PBEsol on r2SCAN+rVV10 geometries run on a shorted capacitor of polar (Pca21) Hf0.5Zr0.5O2 (111) between Ru(0001) electrodes, 6 cation planes thick, ordered alloy, hcp Ru strained to fit the film, abrupt single-domain model, polarization counted from cubic fluorite, with Y in place of all the outermost cations and 1/2 O removed for each outermost cation at its top interface, polarized away from the top interface (remark: not checked against measurements) finished: electron barrier shift ΔΦe at the upper interface (nonstoichiometric minus stoichiometric) = 0.67 eV
r2SCAN meta-GGA run on InGaZnO₄ in a low-density amorphous state at 5.53 g/cm³, O atom (bonded to 3 In and 1 Zn at 1.92 to 2.33 Å), sample 8, generated by quenching, no defect introduced (remark: such values missed their lab check; a learned potential made the glass; the sign means little, as η is near 1) finished: oxygen-17 quadrupolar coupling C_Q = -1.89 MHz, ηQ = 0.97
transition-state theory with Eckart tunneling on r2SCAN-D4//ωB97X-D3(BJ) run on formation of MoO(SiH₂ClO)Br₂Cl from MoO₂Br₂ and SiH₂Cl₂ via gas-phase addition (remark: not checked against measurements; may be far slower at low pressure) finished: log10 rate constant (cm3 molecule-1 s-1, 100 °C, high-P limit) = -25.0, log10 rate constant (cm3 molecule-1 s-1, 200 °C, high-P limit) = -23.0, log10 rate constant (cm3 molecule-1 s-1, 300 °C, high-P limit) = -21.6, log10 rate constant (cm3 molecule-1 s-1, 400 °C, high-P limit) = -20.6
DFT-LDA run on rutile TiO2 with 1 Ga for Ti and 1 Sb for Ti in 8 formula units, lowest arrangement found, stress-free, space group Imm2, the ideal rutile cell's axes a ≤ b, single domain at 0 K and fixed strain (remark: the same calculation in r2SCAN+rVV10 missed its lab check; undoped rutile TiO2 comes out much too soft) finished: large-signal permittivity along b over ±1 MV/cm = 101, induced dielectric polarization P_ind (E ∥ b, 1 MV/cm) = 8.83 μC/cm², stored energy density U under an electric field of 1 MV/cm along b = 4.23 J/cm³
r2SCAN+rVV10 run on 4H-SiC(11-20), otherwise H-terminated, reaction SiHCl3(g) → SiHCl2* + Cl* (dissociative adsorption; SiHCl2 goes to the C atom and Cl to the Si atom) at two bonded surface atoms (bare Si and bare C), surface supercell of 1.07 nm² finished: ZPE contribution to the surface reaction barrier Ea, referenced to the adsorbed reactant = 0.00 eV, ΔE_ZPE of the TS with respect to the separated reactants = 0.02 eV, ΔE_ZPE of adsorption, prior to reaction = 0.02 eV, difference in zero-point energy between the product and the separated reactants (product minus reactants) = 0.08 eV
r2SCAN meta-GGA run on non-crystalline Ga-Zn oxide of metal composition Ga:Zn = 5:1, O atom (bonded to 2 Ga and 1 Zn; to 3 Ga and 1 Zn without the defect; 2.51 Å from the defect) at an O vacancy holding two H (charge +2; as one H on metal and a hydroxyl; the missing O was bonded to 2 Ga and 2 Zn; nearest metals Ga at 1.8 Å, Zn at 2.2 Å, Ga at 2.3 Å, Zn at 2.5 Å and Ga at 3.2 Å) (remark: such values missed their lab check; a learned potential made the glass) finished: oxygen-17 quadrupolar coupling C_Q = 5.47 MHz, ηQ = 0.41
RPBE//rev-vdW-DF2 run on the reaction CI* → C* + I* on Ru(0001) (remark: not checked against measurements) finished: ΔE_rxn (species adsorbed separately) = -1.66 eV
r2SCAN+rVV10 run on perovskite CaTiO3, (001) film at -2% biaxial strain, space group Pm (remark: not checked against measurements) finished: computed E_gap = 3.0 eV
r2SCAN + Boltzmann transport run on clean RuAl(110) surface (CsCl-type structure), in-plane cell area 101 Å² (remark: this method missed its lab check on pure metals) finished: non-specularity 1 − p of electron scattering (0 if specular) = 0.411, surface-scattering contribution to the resistivity–thickness product per surface, thick-film limit, averaged over current directions = 4.49 μΩ cm nm, thickness-normalised excess resistivity Δρ·d for one surface of a thick film, current in the [001] direction = 0.49 μΩ cm nm, thickness-normalised excess resistivity Δρ·d for one surface of a thick film, current in the [1-10] direction = 8.48 μΩ cm nm, diffuse scattering fraction 1 - p before relaxation (0 for specular scattering) = 0.412, (ρ − ρ_bulk)·d per surface of a thick film in the fully diffuse limit = 10.91 μΩ cm nm
r2SCAN meta-GGA run on Zn substituting for Al at the Σ3 (112)[1-10] symmetric tilt grain boundary in NiAl with the CsCl structure, 1 solute atom per 0.80 nm² (remark: not checked against measurements) finished: min E_seg vs. substitutional solute in bulk NiAl (E_seg < 0: segregation favored) = -0.19 eV
HSE06 ΔSCF on r2SCAN+rVV10 geometries run on hydroxylated monoclinic HfO₂ (-111) facet with 2.3 terminal OH and 2.3 μ-OH groups per nm², surface Hf atom (bonded to 6 O, and to Cl of the adsorbate; 1.9 Å below the adsorbate-free surface's top heavy atom) beside intact adsorbed Cl2, coverage 0.76 × 10¹⁴ cm⁻² (remark: its lab check passed, but had no case like this; less sure for a transition metal in a compound) finished: Hf 4f7/2 CLS relative to the substrate component = 0.23 eV
r2SCAN on HSE06 geometries run on AlN, Cl_{N}, charge -1, spin 1/2, about Cs symmetry, nucleus: Al with 4 N at 1.92 to 2.03 Å, 2.69 Å from the atom with the most spin (remark: the sign means little, as η is near 1) finished: ²⁷Al CQ = -1.82 MHz
optB88-vdW//rev-vdW-DF2 run on elementary step OSiO* + * → SiO* + O* on Mo₃Si(110) with Si termination (remark: not checked against measurements) finished: ΔE_rxn (species adsorbed separately) = 0.59 eV
GGA-PBEsol run on Mg3In [P63/mmc], r2SCAN structure finished: (ρ₀λ)_a, constant mean free path = 10.4 ×10⁻¹⁶ Ω m², product of bulk resistivity and electron mean free path for current along c, with constant mean free path = 9.60 ×10⁻¹⁶ Ω m², ρλ product (constant mean free path, from the direction-averaged conductivity) = 10.1 ×10⁻¹⁶ Ω m²
optB88-vdW//rev-vdW-DF2 run on Al(iPr-amd) adsorbed on Co(0001), iPr-amd: N,N'-diisopropylacetamidinate (remark: the same calculation in rev-vdW-DF2 missed its lab check) finished: formation energy w.r.t. Al(s) + CH₄(g) + NH₃(g) + H₂(g) = 3.62 eV
ωB97M-V//ωB97X-D3(BJ) run on gas-phase dissociative ionization e⁻ + NiCl2(SMe2) → NiCl(SMe2)⁺ + Cl + 2 e⁻ (remark: not checked against measurements) finished: thermochemical threshold Eth(0 K) = 10.99 eV
r2SCAN on HSE06 geometries run on hexagonal La₂O₃, N_{O}, charge 0, spin 1/2, on the O site with 6 La at a mean 2.73 Å, about D3d symmetry, nucleus: O with 4 La at 2.35 to 2.44 Å, 5.05 Å from the atom with the most spin, mean of 6 alike (remark: in a test radical the isotropic part was over 25% off the all-electron value) finished: isotropic part of the ¹⁷O hyperfine tensor = -1.73 MHz, uniaxial hyperfine constant b of the oxygen-17 nucleus (A∥ = a + 2b) = -1.06 MHz
r2SCAN+rVV10//rev-vdW-DF2 run on H loss from Ta(NH₃)F₃* to give Ta(NH₂)F₃* and H* on the N-terminated (10-11) facet of epsilon-TaN (remark: this method puts whole depositions too far uphill) finished: ΔE_rxn (species adsorbed separately) = -1.65 eV
RPBE on r2SCAN geometries run on α-quartz SiO2(0001) with 9.7 geminal silanols per nm², then modified (added HF: 0.7 per nm²), recoil ejection of F from the surface, kick along the outward normal to the F atom, which has 1 F-Si bond to the surface and lies 2.44 Å below the highest atom, 1.44 nm² cell at 0 K (remark: not checked against measurements) finished: neutral F removal energy at frozen geometry = 6.67 eV
PBE0-D3(BJ)//ωB97X-D3(BJ) run on gas-phase ion-pair dissociation e⁻ + C₃H₆ → CH₃CHCH⁺ (rearranged) + H⁻ + e⁻, parent molecule: propene (remark: not checked against measurements) finished: thermochemical threshold Eth(0 K) = 11.32 eV
B2GP-PLYP-D3(BJ)//ωB97X-D3(BJ) run on the gas-phase ion-pair formation e⁻ + SiMe3(CH2Ph) → SiMe3⁺ + CH2Ph⁻ + e⁻ (remark: not checked against measurements) finished: thermochemical threshold Eth(0 K) = 8.74 eV
DD-PBE0 run on Cl dopant at the O site of amorphous In-Zn-O with cation ratio In:Zn = 1:2, at an O site with original Zn–O bonds of 2.02 and 2.04 Å and In–O bonds of 2.09 and 2.16 Å (remark: a learned potential made the glass; not checked against measurements; one site in one model) finished: trap depth Ec − Et (+/-) = -0.98 eV
RPBE//rev-vdW-DF2 run on cleavage of adsorbed HI into coadsorbed H and I on an Rh(111) surface with a preexisting I coverage of 6.0 nm⁻², A = 1.01 nm² (remark: not checked against measurements) finished: ΔE_rxn (species adsorbed separately) = -0.86 eV
r2SCAN+rVV10 run on tetragonal (P42/nmc) Hf0.5Zr0.5O2 with Zn on 3.12% of the cation sites and compensating vacancies on 1.56% of the O sites, clamped to the polar phase's (001) plane at 0% biaxial strain, in its own lowest orientation, one quasi-random Zr16Hf15ZnO63 cell finished: mass per unit volume = 8.076 g/cm³, effective IR-active phonon frequency = 182 cm⁻¹
r2SCAN molecular dynamics run on initially bare Cu(111), then modified (added F: 4.6 per nm²), recoil ejection of CuF from the surface, kick along the outward normal to the group CuF as a whole with ligands that it shared with its neighbours, which has 9 Cu-Cu and 2 F-Cu bonds to the surface and whose Cu lies 1.45 Å below the highest atom, 0.66 nm² cell at 0 K, one trajectory after a recoil of 5.387 eV (remark: may be off, as the trajectory didn't conserve energy well) finished: magnetization integrated over the atomic spheres of the CuF at 15.4 fs = 0.00 μB, magnetization integrated over the atomic spheres of the CuF at 30.9 fs = 0.00 μB, magnetization integrated over the atomic spheres of the CuF at 50.48 fs = 0.00 μB, magnetization integrated over the atomic spheres of the CuF at 70.04 fs = 0.00 μB, magnetization integrated over the atomic spheres of the CuF at 92.92 fs = 0.00 μB, magnetization integrated over the atomic spheres of the CuF at 122.34 fs = 0.00 μB
optB88-vdW//rev-vdW-DF2 run on Si₂Cl₆ on the Co/Si-terminated (100) surface of CoSi (remark: the same calculation in rev-vdW-DF2 missed its lab check on binding energies; some starts fell apart, so it may be short-lived) finished: harmonic Gibbs free energy of adsorption at 10 Pa and 200 °C = -0.39 eV, harmonic Gibbs free energy of adsorption at 10 Pa and 300 °C = -0.11 eV, harmonic Gibbs free energy of adsorption at 10 Pa and 400 °C = 0.16 eV
r2SCAN ΔSCF on r2SCAN+rVV10 geometries run on adsorbate-free Al(111), O atom (in CO; bonded to C) of the adsorbed product of the step Ru(dmbd)(CO)3 → Ru(dmbd)(CO)2* + CO* (dmbd = 2,3-dimethylbutadiene), coverage 0.91 × 10¹⁴ cm⁻² (remark: not checked against measurements; the product may have lower forms) finished: O 1s binding energy plus the adsorbate-free surface's work function, minus the 1s binding energy of O bonded to C in gas-phase Ru(dmbd)(CO)₃ = -2.50 eV, initial-state part of the O 1s shift (relative to O bonded to C in gaseous Ru(dmbd)(CO)3, after adding the adsorbate-free surface's work function) = 0.66 eV, final-state (screening) part of the O 1s shift (relative to O bonded to C in gaseous Ru(dmbd)(CO)3, after adding the adsorbate-free surface's work function) = -3.16 eV
r2SCAN-D4//ωB97X-D3(BJ) run on gas-phase Cl⁺ formation via e⁻ + CaCl → Ca + Cl⁺ + 2e⁻ (remark: not checked against measurements) finished: thermochemical threshold Eth(0 K) = 17.61 eV
DD-PBE0 run on an O vacancy in amorphous In-Zn oxide (In:Zn = 1:3), 153-atom sample no. 1, Fermi level at the conduction band minimum, against ½O2 (remark: a learned potential made the glass; not checked against measurements) finished: minimum formation energy among the sites for charge +2 = 2.68 eV, minimum formation energy among the sites for charge 0 = 2.48 eV
HSE06 on r2SCAN geometries run on amorphous In-Ga-Zn oxide (In:Ga:Zn = 3:2:1), Ga atom (bonded to 4 O; 3.10 Å from the defect) at interstitial H (charge -1; as a hydroxyl; nearest metals Ga at 2.4 Å, In at 2.8 Å, In at 2.9 Å, In at 3.1 Å and Ga at 3.1 Å) (remark: such values missed their lab check; a learned potential made the glass; metals trap two of the electrons, and in HSE06 such forms are almost never as stable as charge +1; includes a lasting rearrangement of the glass) finished: ⁷¹Ga NMR quadrupolar coupling parameter C_Q = 25.0 MHz
HSE06 hybrid DFT run on Ge_2O≡Ge dangling bond near the Ge(001)/Al₂O₃ interface, 0.3 Å into the Ge from interface 2, the lower (001) face of Ge against Al2O3, total charge 0, reaction: Ge-H → bare Ge + H in a nearby bond (remark: one path at one site in one model; not checked against measurements) finished: activation energy of the forward reaction = 1.89 eV, backward barrier = 0.42 eV, reaction energy (negative = exothermic) = 1.48 eV
HSE06 hybrid DFT run on Ga DB backed by three N atoms near the interface of SiO₂ with the polar faces of GaN, 0.7 Å into the GaN from interface 1, the Ga face, (0001), of GaN against SiO2, total charge 0, reaction: Ga-H + HF → Ga-F + H2 (remark: one path at one site in one model; the H2 is bound to the site; an end point may not be fully relaxed; not checked against measurements) finished: energy of the reaction's starting structure, taking the isolated uncharged passivated site plus HF in vacuum as zero = -0.02 eV, reaction energy at infinite separation of reactants and products = -0.45 eV